crystal & space group & case & functional & result & experiment \\
\hline
Ba2ZnO3 & C2/c & - & DFT-r2SCAN & density 6.17 g/cm³; energy above competing phases -28 meV/atom; cohesive energy 4.80 eV/atom & - \\
Hf$_3$V$_3$N & No. 227 & - & r2SCAN+rVV10 & density 10.83 g/cm³; energy above competing phases 4 meV/atom; cohesive energy 6.28 eV/atom; states at Fermi level 0.97 per eV per atom & - \\
Nd$_4$Bi$_3$Te & No. 139 & - & r2SCAN+rVV10 & density 8.29 g/cm³; energy above competing phases -1 meV/atom; states at Fermi level 0.26 per eV per atom & - \\
Fe4Ti2O9 & P-1 & - & r2SCAN+U & density 4.90 g/cm³; energy above competing phases 18 meV/atom & - \\
HfTi$_5$N$_5$ & No. 12 & - & DFT (LDA) & density 7.13 g/cm³; energy above competing phases 46 meV/atom; states at Fermi level 0.50 per eV per atom & - \\
Ge$_6$SiO$_8$ & No. 216 & - & DFT-r2SCAN & density 4.08 g/cm³; energy above competing phases 169 meV/atom; cohesive energy 4.90 eV/atom & - \\
YGa$_3$N$_4$ & No. 8 & - & DFT-r2SCAN & density 5.66 g/cm³; energy above competing phases 220 meV/atom; cohesive energy 4.73 eV/atom & - \\
strontium polonide (SrPo) & No. 225 & - & r2SCAN+rVV10 & density 6.23 g/cm³; energy above competing phases -369 meV/atom; cohesive energy 3.95 eV/atom & density = 6.3 g/cm³ (halite type) \\
Y$_3$AsTe$_2$ & No. 12 & - & r2SCAN+rVV10 & density 6.01 g/cm³; energy above competing phases 12 meV/atom; cohesive energy 5.22 eV/atom; states at Fermi level 0.40 per eV per atom & - \\
Zr$_3$SiC & No. 63 & - & DFT-r2SCAN & density 6.04 g/cm³; energy above competing phases 29 meV/atom; cohesive energy 6.75 eV/atom; states at Fermi level 0.52 per eV per atom & - \\
Sc39N34 & P-3m1 & - & DFT-r2SCAN & density 4.12 g/cm³; energy above competing phases 17 meV/atom; cohesive energy 6.41 eV/atom; states at Fermi level 0.16 per eV per atom & - \\
Ba$_3$CrO$_5$ & No. 140 & - & DFT-r2SCAN & density 5.81 g/cm³; energy above competing phases -9 meV/atom; cohesive energy 5.43 eV/atom & - \\
sodium thiocyanate (NaSCN) & No. 62 & - & r2SCAN+rVV10 & density 1.86 g/cm³; energy above competing phases 66 meV/atom; cohesive energy 4.63 eV/atom & density = 1.73 g/cm³ \\
CaScPd2 & Fm-3m & - & DFT-r2SCAN & density 6.39 g/cm³; energy above competing phases 84 meV/atom; cohesive energy 4.30 eV/atom; states at Fermi level 0.52 per eV per atom & - \\
MgHgCd$_2$Se$_4$ & No. 121 & - & r2SCAN+rVV10 & density 5.70 g/cm³; energy above competing phases 18 meV/atom; cohesive energy 2.78 eV/atom & - \\
BaW$_2$O$_6$ & No. 12 & - & r2SCAN+U & density 7.08 g/cm³; energy above competing phases 68 meV/atom & - \\
kagome Fe$_3$Sn$_2$ & - & - & DFT-r2SCAN & density 8.19 g/cm³; energy above competing phases 70 meV/atom; cohesive energy 4.03 eV/atom; states at Fermi level 0.53 per eV per atom & - \\
Y6Pd2Zn & Immm & - & DFT-r2SCAN & density 5.73 g/cm³; energy above competing phases 17 meV/atom; cohesive energy 4.31 eV/atom; states at Fermi level 0.98 per eV per atom & - \\
Tm$_7$Ta$_8$AgC$_{16}$ & No. 2 & no spin & DFT-r2SCAN & density 11.98 g/cm³; states at Fermi level 0.216 per eV per atom & - \\
Na3CuSe2 & R-3c & - & r2SCAN+rVV10 & density 3.29 g/cm³; energy above competing phases 42 meV/atom; cohesive energy 3.11 eV/atom & - \\
MgSb2Te4 & R-3m & - & r2SCAN+rVV10 & density 5.92 g/cm³; energy above competing phases 14 meV/atom; cohesive energy 2.86 eV/atom & - \\
Li$_{13}$Ni$_9$O$_{22}$ & No. 2 & - & DFT-r2SCAN & density 4.53 g/cm³; energy above competing phases 16 meV/atom; cohesive energy 4.44 eV/atom; states at Fermi level 0.12 per eV per atom & - \\
spinel Lu$_2$MnS$_4$ & - & - & DFT-r2SCAN & density 5.47 g/cm³; energy above competing phases -5 meV/atom; cohesive energy 5.37 eV/atom & density = 5.44 g/cm³ (spinel) \\
ThNi$_5$Si$_3$ & No. 62 & - & DFT-r2SCAN & density 8.44 g/cm³; energy above competing phases 15 meV/atom; cohesive energy 5.48 eV/atom; states at Fermi level 0.52 per eV per atom & - \\
Rb$_2$SnP$_2$ & No. 72 & - & DFT-r2SCAN & density 3.41 g/cm³; energy above competing phases 8 meV/atom; cohesive energy 2.79 eV/atom & - \\
PtZnGa & No. 194 & - & DFT-r2SCAN & density 12.30 g/cm³; energy above competing phases 150 meV/atom; cohesive energy 3.75 eV/atom; states at Fermi level 0.25 per eV per atom & - \\
BaMn$_2$Si$_2$ & No. 139 & - & DFT-r2SCAN & density 4.86 g/cm³; energy above competing phases 35 meV/atom; cohesive energy 3.96 eV/atom; states at Fermi level 0.20 per eV per atom & - \\
Sc$_2$CoIn & No. 225 & - & DFT-r2SCAN & density 5.63 g/cm³; energy above competing phases 85 meV/atom; cohesive energy 4.18 eV/atom; states at Fermi level 0.36 per eV per atom & - \\
Ti$_2$Ta$_2$C$_3$ & No. 12 & - & DFT-r2SCAN & density 9.82 g/cm³; energy above competing phases 50 meV/atom; cohesive energy 7.72 eV/atom; states at Fermi level 0.29 per eV per atom & - \\
K2MgSe2 & Ibam & - & r2SCAN+rVV10 & density 2.85 g/cm³; energy above competing phases -30 meV/atom; cohesive energy 3.27 eV/atom & - \\
Th$_2$C$_2$Te & No. 15 & - & DFT-r2SCAN & density 9.33 g/cm³; energy above competing phases -110 meV/atom; cohesive energy 6.79 eV/atom; states at Fermi level 0.24 per eV per atom & - \\
CsPt & No. 194 & - & DFT-r2SCAN & density 7.40 g/cm³; energy above competing phases 127 meV/atom; cohesive energy 3.27 eV/atom; states at Fermi level 0.48 per eV per atom & - \\